Simulation summary

r2SCAN predicts that Hf6PdGe2 (P-62m) has a computed E_gap of 0.00 eV.
r2SCAN predicts that Zr4GaN2 (Cmcm) has a per-atom electron population of the occupied N(2p) states of 4.1 and a DOS-weighted average of E − EF over occupied N 2p states of -4.93 eV.
r2SCAN predicts that Sr2ZrIr4Ge3 (P-4m2) has a bulk modulus B of 129 GPa.
r2SCAN gives Y3ZrO (No. 221) a 400–700 nm absorption cross section per volume of a sphere in water in the small-particle limit of 21 μm²/μm³ and a 700–1350 nm absorption cross section per volume of a sphere in water in the small-particle limit of 6.1 μm²/μm³.
r2SCAN predicts that Y6SiP2S3 (No. 12) has a formation energy of -1.97 eV per atom.
r2SCAN gives Ba2Ag6In (No. 164) a PDOS(EF) of barium 5d orbitals per eV per atom of Ba of 0.67, a PDOS(EF) of silver 4d orbitals per eV per atom of Ag of 0.039, a PDOS(EF) of indium 5s orbitals per eV per atom of In of 0.089 and a PDOS(EF) of indium 5p orbitals per eV per atom of In of 0.76.
r2SCAN gives EuSc3(BO3)4 (No. 15) (remark: elastically unstable) a C44 of -14.3 GPa, a C55 of 69.7 GPa, a C66 of 63.3 GPa, a C15 of 9.6 GPa, a C25 of 12.4 GPa and a C35 of 37.0 GPa.
r²SCAN+U predicts that Zn2Mn(PO4)2 (P21/c) has a ΔE_hull of 0.0 meV atom⁻¹ and a mass per unit volume of 3.79 g/cm^3.
r2SCAN gives SrCuSi (P-6m2) a density of states at the Fermi level of 0.50 per eV per atom.
r²SCAN+rVV10 predicts that MnTa2S6 (No. 12) has a slope of Eg versus pressure of -3.4 meV/GPa, a computed dE_g/d ln V of 0.11 eV, a computed dE_g^dir/d ln V of 0.52 eV, a relative change in magnetic moment per unit volumetric strain, (dM/M)/(dV/V) of 0.17 and a bulk modulus under hydrostatic loading of 32.4 GPa.
r²SCAN+rVV10 gives ZrSe2 (P63mc) a ratio of bulk modulus to shear modulus of 1.68, a longitudinal elastic wave velocity (vl) of 3.36 km s⁻¹, a transverse acoustic velocity of 1.94 km s⁻¹, an average acoustic velocity of 2.15 km s⁻¹, a ΘD of 216 K and a minimum lattice thermal conductivity κ_min of 0.46 W/m·K.
r²SCAN+U gives Co2Ti3Sb(PO4)6 (No. 1) a magnetic moment per atom of 0.14 μ_B/atom.